{"formula": "SiH3(NiPr2) adsorbed on silanol-terminated α-cristobalite SiO2(101), 4.9 single (non-geminal) silanols per nm²", "case": "coverage 0.61 per nm², intact", "xc": "r²SCAN+rVV10", "Bader net charge on the adsorbed molecule or its fragments [e]": 0.09, "ΔE_vac on adsorption [eV]": -0.49}
{"formula": "(CH3)3SiCl adsorbed on the clean InP(110) surface", "case": "coverage 0.68 per nm², intact", "xc": "r²SCAN+rVV10", "Bader net charge on the adsorbed molecule or its fragments [e]": 0.02, "ΔE_vac on adsorption [eV]": -0.76}
{"formula": "SiH2(NEt2)2 adsorbed on Si(100)-(2×1), with one F on each dimer atom", "case": "coverage 0.42 per nm², intact", "xc": "r²SCAN+rVV10", "Bader net charge on the adsorbed molecule or its fragments [e]": 0.11, "ΔE_vac on adsorption [eV]": -0.37}
{"formula": "adsorbed OCCHCO on Ru(10-11)", "xc": "rev-vdW-DF2", "net adsorbate charge (Bader partitioning of the electron density) [e]": -1.28, "ΔΦ (after minus before adsorption) at one adsorbate per 0.93 nm² [eV]": 0.04, "highest adsorbate normal-mode frequency (harmonic approximation) [cm-1]": 3030}